## Co2Sn3 (space group P-4c2), (001)-plane biaxial strain: +2%
DFT-r2SCAN results
density of states within about 0.4 eV of the Fermi energy: 0.497 states/eV per atom
DOS spin polarization near E_F: -25.69 %
largest atomic spin magnetic moment: 1.078 μ_B

## Mo3ReSe4Te4 (space group Pm)
r²SCAN+rVV10 results
density of states within about 0.4 eV of the Fermi energy: 0.268 states/eV per atom

## YSc2Hf3N6 (space group C2/m)
DFT-r2SCAN results
density of states within about 0.4 eV of the Fermi energy: 0.232 states/eV per atom

## Ta3NbCo8Ga4 (space group Pm-3m), spins ferromagnetic
DFT (LDA) results
density of states within about 0.4 eV of the Fermi energy: 0.838 states/eV per atom
DOS spin polarization near E_F: -6.94 %
largest atomic spin magnetic moment: 0.631 μ_B

## Sn3Si3C4Ge2 (space group P3m1), under 1 GPa
DFT-PBEsol results
density of states within about 0.4 eV of the Fermi energy: 0.138 states/eV per atom

## Fe4Co6NiPd5 (space group P-1)
DFT-HSE06 results
density of states within about 0.4 eV of the Fermi energy: 0.318 states/eV per atom
DOS spin polarization near E_F: -27.68 %
largest atomic spin magnetic moment: 3.247 μ_B

## Ta6MoW4Rh (space group Imm2)
DFT-PBEsol results
density of states within about 0.4 eV of the Fermi energy: 0.542 states/eV per atom

## Ti2Co4CuRh (space group P4/mmm), under 10 GPa
DFT-PBEsol results
density of states within about 0.4 eV of the Fermi energy: 1.005 states/eV per atom
DOS spin polarization near E_F: -17.11 %
largest atomic spin magnetic moment: 0.560 μ_B

## ScCoGeC (space group Pmc21)
DFT-HSE06 results
density of states within about 0.4 eV of the Fermi energy: 0.364 states/eV per atom

## Ta4Se3S5 (space group Cm), Cm order with 58% unlike pairs
DFT (LDA) results
density of states within about 0.4 eV of the Fermi energy: 0.470 states/eV per atom

## MgSc5Cu3Ni3 (space group Imm2)
DFT-PBEsol results
density of states within about 0.4 eV of the Fermi energy: 0.658 states/eV per atom

## Co3RuNi4Si4 (space group P-1), +2% biaxial strain in the (100) plane, other dimensions held
DFT-HSE06 results
density of states within about 0.4 eV of the Fermi energy: 0.504 states/eV per atom

## C4N5Se3 (space group P-1), (001)-plane biaxial strain: -1%
r²SCAN+D3(BJ) results
remark: doubtful: the average over energy may be far from the value at the Fermi level itself, and can even change the other way
density of states within about 0.4 eV of the Fermi energy: 0.182 states/eV per atom

## NpCu4Al8 (space group I4/mmm), (001)-plane biaxial strain: +3%
DFT-r2SCAN results
density of states within about 0.4 eV of the Fermi energy: 0.436 states/eV per atom
DOS spin polarization near E_F: 39.12 %
energy difference ΔE with respect to the unstrained lattice: 20.79 meV/atom
mean in-plane normal stress in the tension-positive convention: 6.871 GPa

## ZnMoN2 (space group P-3m1)
DFT (LDA) results
density of states within about 0.4 eV of the Fermi energy: 0.341 states/eV per atom

## Sc3Sb2Te (space group C2/c)
optB88-vdW results
density of states within about 0.4 eV of the Fermi energy: 0.482 states/eV per atom

## Ba3Ni2O6 (space group I4/mmm), (100)-plane biaxial strain: -1.6%
DFT-PBEsol results
density of states within about 0.4 eV of the Fermi energy: 0.616 states/eV per atom
DOS spin polarization near E_F: 1.62 %
largest atomic spin magnetic moment: 0.413 μ_B

## Pt6Te5S (space group R32)
DFT-r2SCAN results
density of states within about 0.4 eV of the Fermi energy: 0.536 states/eV per atom

## IrCoCu2Al6 (space group P3m1)
DFT-HSE06 results
density of states within about 0.4 eV of the Fermi energy: 0.203 states/eV per atom

## Sr5Ga5Sn (space group P-6m2)
MS-PBEl results
density of states within about 0.4 eV of the Fermi energy: 0.353 states/eV per atom

## Sc2Co4SnGe (space group P4/nmm), at the lattice parameters of Sc2Ir4SnGe
DFT-r2SCAN results
density of states within about 0.4 eV of the Fermi energy: 0.615 states/eV per atom
Voigt–Reuss–Hill shear modulus: 52.17 GPa
Hill Young's modulus E_H: 127.6 GPa
C11: 146.8 GPa
C12: 70.12 GPa
C13: 41.22 GPa

## NbMo3SSe7 (space group P3m1), -0.8% biaxial strain in the (0001) plane
rVV10 results
density of states within about 0.4 eV of the Fermi energy: 0.261 states/eV per atom
energy difference ΔE with respect to the unstrained lattice: 1.664 meV/atom
mean in-plane normal stress in the tension-positive convention: -1.597 GPa

## Ru6Co6CuNi3 (space group Fmm2)
BEEF-vdW results
density of states within about 0.4 eV of the Fermi energy: 1.276 states/eV per atom
DOS spin polarization near E_F: -13.54 %
largest atomic spin magnetic moment: 1.644 μ_B

## ScAgZn6 (space group Cmmm), Cmmm ordering
DFT-PBEsol results
density of states within about 0.4 eV of the Fermi energy: 0.423 states/eV per atom
relative energy E_rel (reference: P4/mmm ordering): 46.46 meV/atom

## FeS2I (space group C2/m), (001)-plane biaxial strain: +1.5%
GAM results
density of states within about 0.4 eV of the Fermi energy: 0.932 states/eV per atom
largest atomic spin magnetic moment: 1.382 μ_B

## PtTiNb2S8 (space group P3m1), under 4.5 GPa
rev-vdW-DF2 results
density of states within about 0.4 eV of the Fermi energy: 0.387 states/eV per atom

## Co3GeTe4 (space group I-42m), FM ordering
DFT-r2SCAN results
density of states within about 0.4 eV of the Fermi energy: 0.592 states/eV per atom
DOS spin polarization near E_F: -78.96 %
largest atomic spin magnetic moment: 2.152 μ_B

## Co5Pd2 (space group Immm), without spin polarization
GAM results
density of states within about 0.4 eV of the Fermi energy: 2.345 states/eV per atom

## Cs2CrClBr5 (space group I4mm), spins alternating (110) planes
DFT-PBEsol results
density of states within about 0.4 eV of the Fermi energy: 0.986 states/eV per atom
largest atomic spin magnetic moment: 2.183 μ_B
total energy with respect to the ferromagnetically initialized calculation: 27.69 meV per Cr atom

## alpha-NaHg, under 1 GPa
DFT-PBEsol results
density of states within about 0.4 eV of the Fermi energy: 0.369 states/eV per atom

## Fe5Sn2Si (space group Cmmm), +3% axial strain in the [010] direction
DFT-HSE06 results
remark: not the ground state; doubtful: the cells may be in different spin or electronic states, so their differences needn't come from the stated change
density of states within about 0.4 eV of the Fermi energy: 0.339 states/eV per atom
DOS spin polarization near E_F: -39.44 %
largest atomic spin magnetic moment: 3.064 μ_B

## MnRh2Pb4 (space group P4/mmm)
vdW-DF2 results
remark: not the ground state
density of states within about 0.4 eV of the Fermi energy: 0.717 states/eV per atom
largest atomic spin magnetic moment: 3.898 μ_B